Relaxed structures from a DFT study of the ligand transfer F* + Al(C2H5)3 → C2H5* + AlF(C2H5)2, which hands C2H5 to a top Al atom (originally bonded to 5 F) on α-AlF3(01-12) at its fivefold site

They can include metastable forms and reference structures, such as a clean host or a free molecule. Learned potentials proposed many of the starting structures, and made any amorphous part.

A slab (Al49C6F144H15), relaxed in r2SCAN+rVV10 with the first 56 atoms held:
214
Lattice="13.872 0 0 0.5614 13.8607 0 0 0 27.5" pbc="T T F"
F 6.68 0.451 6
F 13.616 0.451 6.001
F 3.353 3.916 6
F 10.285 3.914 6.001
F 6.958 7.379 6.001
F 13.898 7.383 6
F 3.633 10.847 6
F 10.57 10.849 6
F 1.965 0.369 7.363
F 8.901 0.369 7.363
F 3.991 1.794 7.396
F 10.927 1.794 7.397
F 5.574 3.834 7.363
F 12.509 3.834 7.362
F 0.663 5.26 7.395
F 7.6 5.259 7.396
F 2.246 7.3 7.363
F 9.181 7.299 7.362
F 4.272 8.725 7.396
F 11.207 8.725 7.395
F 5.854 10.765 7.363
F 12.791 10.765 7.363
F 0.944 12.19 7.396
F 7.88 12.19 7.396
Al 0.153 0.141 7.579
Al 7.089 0.141 7.579
Al 3.762 3.606 7.579
Al 10.697 3.606 7.58
Al 0.434 7.072 7.579
Al 7.37 7.071 7.579
Al 4.042 10.536 7.579
Al 10.978 10.537 7.579
Al 3.605 0.18 7.966
Al 10.541 0.18 7.967
Al 0.277 3.646 7.966
Al 7.214 3.645 7.967
Al 3.886 7.111 7.966
Al 10.822 7.111 7.965
Al 0.559 10.576 7.966
Al 7.494 10.576 7.966
F 6.93 1.913 8.076
F 13.866 1.913 8.076
F 2.002 3.298 8.083
F 8.938 3.297 8.086
F 3.603 5.378 8.076
F 10.539 5.378 8.075
F 5.611 6.763 8.085
F 12.546 6.763 8.082
F 7.211 8.843 8.075
F 14.147 8.843 8.077
F 2.283 10.227 8.084
F 9.219 10.228 8.083
F 3.883 12.308 8.076
F 10.819 12.308 8.077
F 5.891 13.693 8.084
F 12.827 13.693 8.084
F 4.148 3.337 9.412
F 7.749 6.813 9.426
F 4.422 10.271 9.424
F 11.353 10.268 9.419
F 1.089 13.722 9.419
F 8.022 13.736 9.423
F 11.042 3.369 9.488
F 0.805 6.819 9.45
F 3.286 0.604 9.614
F 10.229 0.585 9.621
F 6.93 4.083 9.618
F 13.831 4.079 9.604
F 3.589 7.541 9.617
F 10.494 7.54 9.595
F 7.18 11.001 9.614
F 14.111 10.986 9.617
F 0.68 1.999 10.838
F 2.136 4.065 10.84
F 5.448 0.603 10.877
F 12.387 0.58 10.883
F 7.6 2.022 10.877
F 4.292 5.488 10.869
F 11.221 5.478 10.945
F 12.681 7.524 10.901
F 5.753 7.554 10.899
F 0.946 8.936 10.929
F 7.888 8.957 10.887
F 2.406 10.99 10.863
F 9.341 11.002 10.891
F 4.55 12.415 10.886
F 11.478 12.392 10.905
F 9.077 4.077 10.988
Al 0.266 0.274 11.134
Al 7.203 0.287 11.139
Al 3.881 3.749 11.124
Al 7.495 7.214 11.144
Al 4.154 10.674 11.138
Al 11.093 10.664 11.135
Al 0.566 7.193 11.202
Al 3.735 0.286 11.349
Al 0.424 3.727 11.315
Al 10.828 3.731 11.291
Al 10.956 7.207 11.278
Al 0.694 10.672 11.348
Al 10.671 0.27 11.364
Al 7.352 3.754 11.356
Al 4.036 7.213 11.353
Al 7.623 10.688 11.35
F 10.423 2.011 11.648
F 3.487 2.051 11.609
F 5.59 3.426 11.589
F 12.572 3.378 11.609
F 7.089 5.527 11.619
F 14.048 5.481 11.619
F 2.295 6.869 11.617
F 9.214 6.888 11.597
F 3.774 8.976 11.619
F 10.696 8.964 11.569
F 12.808 10.343 11.61
F 5.872 10.358 11.615
F 7.368 12.447 11.612
F 14.314 12.437 11.609
F 2.545 13.816 11.614
F 9.473 13.807 11.611
F 6.884 0.748 12.877
F 13.832 0.755 12.875
F 3.563 4.22 12.86
F 7.279 7.7 12.904
F 10.772 11.01 12.908
F 3.834 11.145 12.874
F 0.879 3.389 13.011
F 10.644 4.141 13.032
F 11.302 7.053 13.016
F 14.153 7.609 12.955
F 4.118 0.02 13.073
F 7.667 3.468 13.066
F 4.48 6.942 13.06
F 1.097 10.436 13.061
F 8.003 10.425 13.077
F 11.615 13.772 13.068
F 11.219 2.038 14.322
F 0.988 5.559 14.274
F 2.466 7.619 14.307
F 9.032 0.629 14.411
F 2.101 0.65 14.422
F 4.262 2.162 14.406
F 5.716 4.138 14.404
F 12.757 4.134 14.376
F 7.907 5.653 14.375
F 4.569 9.103 14.419
F 12.901 10.969 14.363
F 5.982 11.077 14.413
F 1.2 12.549 14.41
F 8.129 12.556 14.433
Al 0.358 0.433 14.525
Al 7.294 0.443 14.529
Al 3.988 3.902 14.504
Al 4.238 10.831 14.524
Al 7.586 7.357 14.567
Al 11.173 10.808 14.571
Al 11.143 7.246 14.731
Al 0.755 7.308 14.678
Al 0.582 3.863 14.767
F 9.371 7.627 14.793
F 11.426 9.023 14.835
Al 3.869 0.416 14.909
Al 10.811 0.397 14.895
Al 11.008 3.747 14.933
Al 7.493 3.878 14.89
Al 4.163 7.35 14.889
Al 0.813 10.794 14.885
Al 7.727 10.827 14.908
F 9.212 3.521 14.996
F 12.848 6.982 15.035
F 5.661 0.098 15.097
F 12.627 0.091 15.125
F 2.358 3.559 15.09
F 3.832 5.546 15.114
F 10.717 5.629 15.097
F 5.964 7.023 15.114
F 0.492 9.025 15.06
F 7.423 9.019 15.119
F 2.618 10.499 15.112
F 9.53 10.5 15.11
F 11.073 12.436 15.142
F 4.107 12.476 15.133
F 0.263 2.099 15.152
F 7.134 2.074 15.15
F 1.088 6.933 16.384
F 10.484 0.7 16.497
F 3.574 0.843 16.49
F 0.417 4.405 16.453
F 7.168 4.369 16.451
F 3.884 7.759 16.479
F 0.461 11.216 16.459
F 7.449 11.199 16.506
C 11.401 3.583 16.85
H 11.998 2.689 17.067
H 12.045 4.425 17.121
H 11.319 6.648 17.139
H 12.346 8.119 17.301
H 9.535 2.748 17.617
H 9.571 4.5 17.638
Al 0.693 5.735 17.678
C 10.186 3.607 17.786
H 3.09 5.012 17.845
C 11.892 7.28 17.837
H 11.157 7.699 18.529
C 2.331 5.258 18.6
C 12.955 6.436 18.559
H 10.476 3.586 18.841
H 3.065 7.287 18.946
H 12.454 5.62 19.092
H 2.195 4.336 19.178
H 13.378 7.063 19.358
C 2.873 6.373 19.51
H 3.813 6.088 19.988
H 2.168 6.617 20.309

A slab (Al49C6F144H15), relaxed in r2SCAN+rVV10 with the first 56 atoms held:
214
Lattice="13.872 0 0 0.5614 13.8607 0 0 0 27.5" pbc="T T F"
F 6.68 0.451 6
F 13.616 0.451 6.001
F 3.353 3.916 6
F 10.285 3.914 6.001
F 6.958 7.379 6.001
F 13.898 7.383 6
F 3.633 10.847 6
F 10.57 10.849 6
F 1.965 0.369 7.363
F 8.901 0.369 7.363
F 3.991 1.794 7.396
F 10.927 1.794 7.397
F 5.574 3.834 7.363
F 12.509 3.834 7.362
F 0.663 5.26 7.395
F 7.6 5.259 7.396
F 2.246 7.3 7.363
F 9.181 7.299 7.362
F 4.272 8.725 7.396
F 11.207 8.725 7.395
F 5.854 10.765 7.363
F 12.791 10.765 7.363
F 0.944 12.19 7.396
F 7.88 12.19 7.396
Al 0.153 0.141 7.579
Al 7.089 0.141 7.579
Al 3.762 3.606 7.579
Al 10.697 3.606 7.58
Al 0.434 7.072 7.579
Al 7.37 7.071 7.579
Al 4.042 10.536 7.579
Al 10.978 10.537 7.579
Al 3.605 0.18 7.966
Al 10.541 0.18 7.967
Al 0.277 3.646 7.966
Al 7.214 3.645 7.967
Al 3.886 7.111 7.966
Al 10.822 7.111 7.965
Al 0.559 10.576 7.966
Al 7.494 10.576 7.966
F 6.93 1.913 8.076
F 13.866 1.913 8.076
F 2.002 3.298 8.083
F 8.938 3.297 8.086
F 3.603 5.378 8.076
F 10.539 5.378 8.075
F 5.611 6.763 8.085
F 12.546 6.763 8.082
F 7.211 8.843 8.075
F 14.147 8.843 8.077
F 2.283 10.227 8.084
F 9.219 10.228 8.083
F 3.883 12.308 8.076
F 10.819 12.308 8.077
F 5.891 13.693 8.084
F 12.827 13.693 8.084
F 4.147 3.336 9.411
F 7.754 6.812 9.424
F 4.423 10.272 9.423
F 11.353 10.265 9.422
F 1.089 13.722 9.419
F 8.023 13.736 9.423
F 11.039 3.367 9.49
F 0.806 6.821 9.453
F 3.285 0.604 9.613
F 10.23 0.588 9.621
F 6.933 4.084 9.619
F 13.83 4.077 9.604
F 3.582 7.543 9.615
F 10.486 7.552 9.59
F 7.182 11.001 9.615
F 14.113 10.981 9.619
F 0.678 2 10.841
F 2.134 4.064 10.84
F 5.449 0.602 10.874
F 12.387 0.583 10.882
F 7.601 2.023 10.878
F 4.288 5.488 10.863
F 11.217 5.478 10.92
F 12.682 7.527 10.884
F 5.751 7.552 10.884
F 0.946 8.936 10.943
F 7.89 8.957 10.883
F 2.406 10.99 10.867
F 9.344 10.995 10.893
F 4.551 12.415 10.883
F 11.477 12.393 10.904
F 9.078 4.079 10.995
Al 0.266 0.274 11.135
Al 7.203 0.288 11.139
Al 3.881 3.749 11.121
Al 7.494 7.214 11.139
Al 4.155 10.675 11.138
Al 11.096 10.664 11.138
Al 0.563 7.193 11.209
Al 3.736 0.287 11.348
Al 0.422 3.728 11.315
Al 10.828 3.736 11.297
Al 4.034 7.214 11.347
Al 10.959 7.204 11.262
Al 10.672 0.273 11.363
Al 7.352 3.755 11.358
Al 0.695 10.674 11.353
Al 7.625 10.687 11.352
F 3.488 2.051 11.606
F 5.591 3.428 11.587
F 12.57 3.382 11.612
F 7.091 5.529 11.618
F 14.045 5.482 11.617
F 2.292 6.871 11.62
F 9.217 6.894 11.603
F 3.775 8.977 11.616
F 10.707 8.958 11.585
F 12.809 10.345 11.614
F 5.874 10.358 11.615
F 7.372 12.446 11.613
F 14.314 12.437 11.609
F 2.545 13.816 11.613
F 9.474 13.809 11.611
F 10.423 2.016 11.655
F 6.88 0.747 12.876
F 13.831 0.751 12.876
F 3.566 4.221 12.854
F 7.259 7.706 12.89
F 10.774 11.016 12.909
F 3.838 11.148 12.874
F 0.87 3.392 13.012
F 10.652 4.17 13.042
F 4.484 6.944 13.05
F 11.352 7.001 12.986
F 14.132 7.599 12.968
F 4.118 0.018 13.07
F 7.67 3.468 13.068
F 1.095 10.44 13.068
F 8.007 10.425 13.079
F 11.623 13.777 13.065
F 11.216 2.05 14.32
F 0.965 5.56 14.276
F 2.462 7.618 14.289
F 2.1 0.646 14.419
F 9.032 0.635 14.384
F 4.268 2.16 14.395
F 5.719 4.137 14.404
F 12.755 4.145 14.398
F 7.903 5.657 14.374
F 4.568 9.105 14.408
F 12.902 10.964 14.382
F 5.986 11.073 14.416
F 1.194 12.548 14.421
F 8.132 12.558 14.442
Al 0.355 0.431 14.529
Al 7.296 0.446 14.528
Al 3.993 3.901 14.498
Al 7.579 7.359 14.548
Al 4.243 10.833 14.524
Al 11.173 10.815 14.571
Al 11.145 7.247 14.673
Al 0.754 7.306 14.695
F 9.377 7.631 14.69
Al 0.584 3.859 14.772
F 11.414 9.021 14.808
Al 3.871 0.419 14.905
Al 10.806 0.407 14.888
Al 7.495 3.881 14.894
Al 4.158 7.353 14.876
Al 0.819 10.791 14.896
Al 7.731 10.827 14.913
F 9.218 3.546 15
Al 11.014 3.755 14.96
F 5.664 0.102 15.096
F 12.621 0.098 15.129
F 0.262 2.097 15.15
F 2.364 3.555 15.073
F 3.83 5.55 15.092
F 5.961 7.028 15.103
F 12.83 7.027 15.109
F 0.507 9.023 15.071
F 7.437 9.013 15.123
F 2.625 10.502 15.113
F 9.533 10.505 15.118
F 11.071 12.445 15.135
F 4.113 12.479 15.133
F 7.145 2.076 15.153
F 10.734 5.67 15.181
F 1.143 6.906 16.377
F 10.451 0.708 16.484
F 3.573 0.851 16.484
F 0.462 4.374 16.465
F 7.166 4.372 16.453
F 3.882 7.762 16.467
F 0.476 11.205 16.473
F 7.448 11.192 16.511
C 11.408 3.554 16.87
H 11.98 2.639 17.065
H 12.073 4.371 17.161
H 9.526 2.74 17.624
H 3.364 5.054 17.594
H 9.594 4.491 17.669
Al 0.91 5.666 17.685
C 10.191 3.585 17.805
H 12.346 6.364 17.955
H 13.709 8.483 18.349
C 2.634 5.14 18.409
C 13.219 6.358 18.623
H 2.555 4.132 18.833
H 10.482 3.547 18.859
H 3.335 7.107 19.05
C 13.468 7.783 19.154
H 12.925 5.7 19.448
C 3.186 6.11 19.467
H 12.6 8.184 19.683
H 4.15 5.777 19.862
H 0.435 7.813 19.853
H 2.506 6.204 20.318

A slab (Al48C2F143H5), relaxed in r2SCAN+rVV10 with the first 56 atoms held:
198
Lattice="13.872 0 0 0.5614 13.8607 0 0 0 27.5" pbc="T T F"
F 6.68 0.451 6
F 13.616 0.451 6.001
F 3.353 3.916 6
F 10.285 3.914 6.001
F 6.958 7.379 6.001
F 13.898 7.383 6
F 3.633 10.847 6
F 10.57 10.849 6
F 1.965 0.369 7.363
F 8.901 0.369 7.363
F 3.991 1.794 7.396
F 10.927 1.794 7.397
F 5.574 3.834 7.363
F 12.509 3.834 7.362
F 0.663 5.26 7.395
F 7.6 5.259 7.396
F 2.246 7.3 7.363
F 9.181 7.299 7.362
F 4.272 8.725 7.396
F 11.207 8.725 7.395
F 5.854 10.765 7.363
F 12.791 10.765 7.363
F 0.944 12.19 7.396
F 7.88 12.19 7.396
Al 0.153 0.141 7.579
Al 7.089 0.141 7.579
Al 3.762 3.606 7.579
Al 10.697 3.606 7.58
Al 0.434 7.072 7.579
Al 7.37 7.071 7.579
Al 4.042 10.536 7.579
Al 10.978 10.537 7.579
Al 3.605 0.18 7.966
Al 10.541 0.18 7.967
Al 0.277 3.646 7.966
Al 7.214 3.645 7.967
Al 3.886 7.111 7.966
Al 10.822 7.111 7.965
Al 0.559 10.576 7.966
Al 7.494 10.576 7.966
F 6.93 1.913 8.076
F 13.866 1.913 8.076
F 2.002 3.298 8.083
F 8.938 3.297 8.086
F 3.603 5.378 8.076
F 10.539 5.378 8.075
F 5.611 6.763 8.085
F 12.546 6.763 8.082
F 7.211 8.843 8.075
F 14.147 8.843 8.077
F 2.283 10.227 8.084
F 9.219 10.228 8.083
F 3.883 12.308 8.076
F 10.819 12.308 8.077
F 5.891 13.693 8.084
F 12.827 13.693 8.084
F 4.159 3.338 9.414
F 7.75 6.813 9.425
F 4.421 10.277 9.425
F 11.35 10.268 9.422
F 1.089 13.709 9.413
F 8.022 13.741 9.426
F 11.044 3.365 9.49
F 0.796 6.825 9.475
F 3.285 0.608 9.613
F 10.228 0.591 9.621
F 6.935 4.079 9.623
F 13.8 4.108 9.581
F 3.59 7.533 9.62
F 10.498 7.551 9.592
F 7.18 11.003 9.615
F 14.113 10.973 9.622
F 0.668 1.994 10.775
F 2.143 4.066 10.796
F 5.446 0.61 10.878
F 12.386 0.583 10.878
F 7.601 2.027 10.887
F 4.294 5.484 10.882
F 11.223 5.474 10.924
F 12.686 7.517 10.92
F 5.751 7.552 10.898
F 7.886 8.96 10.886
F 2.401 10.991 10.866
F 9.339 11 10.891
F 4.545 12.423 10.889
F 11.474 12.397 10.902
F 9.084 4.078 11.004
F 0.94 8.929 10.974
Al 0.263 0.27 11.123
Al 7.201 0.291 11.142
Al 3.886 3.753 11.128
Al 7.493 7.216 11.142
Al 4.15 10.678 11.142
Al 11.09 10.667 11.139
Al 0.428 3.722 11.237
Al 3.734 0.292 11.35
Al 10.835 3.735 11.293
Al 0.566 7.187 11.258
Al 10.958 7.206 11.266
Al 10.671 0.273 11.362
Al 7.355 3.757 11.367
Al 4.034 7.215 11.362
Al 0.691 10.669 11.36
Al 7.62 10.69 11.353
F 3.481 2.059 11.606
F 5.591 3.431 11.608
F 12.587 3.375 11.606
F 7.092 5.528 11.621
F 14.062 5.451 11.63
F 2.299 6.859 11.626
F 9.216 6.889 11.588
F 3.772 8.979 11.616
F 10.701 8.962 11.583
F 5.869 10.364 11.615
F 12.803 10.352 11.615
F 14.313 12.441 11.608
F 7.368 12.451 11.612
F 2.539 13.831 11.613
F 9.473 13.815 11.614
F 10.431 2.017 11.654
F 6.876 0.754 12.878
F 13.834 0.775 12.868
F 0.956 3.305 12.899
F 3.536 4.211 12.882
F 7.277 7.702 12.897
F 10.763 11.033 12.907
F 3.833 11.16 12.873
F 10.675 4.163 13.043
F 11.314 7.004 12.99
F 14.154 7.542 13.02
F 4.107 0.048 13.078
F 7.683 3.475 13.082
F 4.475 6.93 13.061
F 1.092 10.442 13.069
F 7.999 10.435 13.081
F 11.629 13.786 13.066
F 11.223 2.063 14.31
F 0.963 5.491 14.295
F 2.458 7.597 14.315
F 9.031 0.639 14.379
F 2.085 0.66 14.433
F 4.205 2.188 14.443
F 5.714 4.127 14.423
F 12.815 4.133 14.357
F 7.905 5.654 14.383
F 4.561 9.109 14.362
F 12.892 10.978 14.371
F 5.977 11.08 14.423
F 1.186 12.55 14.385
F 8.117 12.569 14.444
Al 0.35 0.418 14.518
Al 7.293 0.453 14.53
Al 0.629 3.8 14.541
Al 3.981 3.93 14.535
Al 4.233 10.828 14.524
Al 7.571 7.361 14.562
Al 11.167 10.829 14.57
Al 11.131 7.255 14.68
F 9.364 7.629 14.741
Al 0.759 7.281 14.833
F 11.391 9.037 14.786
Al 3.86 0.417 14.923
Al 10.802 0.422 14.888
Al 11.028 3.77 14.944
Al 7.508 3.886 14.907
Al 4.141 7.371 14.901
Al 0.809 10.781 14.898
Al 7.721 10.833 14.918
F 9.24 3.542 15.042
F 5.654 0.129 15.098
F 12.626 0.128 15.139
F 0.272 2.137 15.122
F 3.835 5.555 15.147
F 10.721 5.653 15.14
F 5.956 7.023 15.095
F 12.788 7.03 15.11
F 0.49 9.036 15.077
F 7.427 9.022 15.122
F 2.618 10.509 15.116
F 9.526 10.53 15.119
F 4.105 12.484 15.124
F 11.075 12.464 15.143
F 7.154 2.082 15.158
F 2.301 3.601 15.15
F 1.073 6.809 16.401
F 3.556 0.837 16.502
F 10.453 0.769 16.475
F 7.188 4.369 16.469
F 3.951 7.851 16.475
F 7.444 11.205 16.515
F 0.461 11.267 16.451
C 11.617 3.614 16.808
H 12.137 2.664 16.982
H 12.371 4.399 16.992
H 9.927 4.672 17.723
H 9.802 2.923 17.786
C 10.505 3.753 17.858
H 10.895 3.763 18.879
